According to LAK on r2SCAN geometries, an In atom (neighbours O at 2.05, 2.05, 2.10 and 2.10 Å; nearest metal Zn at 3.24 Å; 3.48 Å from the defect) at interstitial H (charge 0; as H on metal; nearest metals In at 2.3 Å, Ga at 3.1 Å, In at 3.1 Å, Zn at 3.2 Å and In at 3.2 Å) in amorphous InGaZnO4 of low density (5.24 g/cm³) (remark: a learned potential made the glass; this form is never the stable one in HSE06) has a s-like net spin within the atom's PAW radius of -0.001 electrons, a p spin population ρp inside the atom's PAW sphere of -0.001 electrons and a net spin of d character in the atom's projector augmented-wave sphere of 0.000 electrons.